* bare Ru(0001) versus amorphous Si3N4 with 4.3 NH2 and 4.3 NH per nm², initial uptake of (diisopropylamino)silane after the inhibitor (dimethylamino)trimethylsilane (100 Pa; a layer with a one-molecule gap in each cell wherever it stays), P_prec = 10 Pa: transition-state theory on optB88-vdW//r2SCAN+rVV10 (no better than guessing on published processes) (remark: r2SCAN+rVV10 missed its lab check on sticking probabilities; first steps on ideal surfaces, not a film's selectivity; one patch of a glass that a learned potential made; the slab has a lower form; this approach missed its lab check on selectivity; uptake on Ru(0001) may be too high; uptake on Si3N4 may be too low) log10 of the Ru(0001)/Si3N4 uptake rate ratio at 150 °C 11.4, log10 of the Ru(0001)/Si3N4 uptake rate ratio at 250 °C 10.4, log10 of the Ru(0001)/Si3N4 uptake rate ratio at 350 °C 9.8